compound & space group & case & theory & remark & result \\
\hline
rhombohedral CdCoO₂ & R3m & - & DFT-PBE & not the ground state; doubtful & density of states within about 0.2 eV of the Fermi level 0.258 states/eV per atom; spin polarisation near the Fermi level -85.78 % \\
rhombohedral MnFeO₃ & R3c & at 12 GPa & DFT-PBEsol & doubtful & density of states within about 0.2 eV of the Fermi level 0.251 states/eV per atom; spin polarisation near the Fermi level -97.25 % \\
monoclinic TaVS₅ & Pm & at 0.5 GPa & DFT (LDA) & - & density of states within about 0.2 eV of the Fermi level 0.650 states/eV per atom \\
rhombohedral PdNiSi₄ & R3̄m & at 2.5 GPa & WC & - & density of states within about 0.2 eV of the Fermi level 0.336 states/eV per atom \\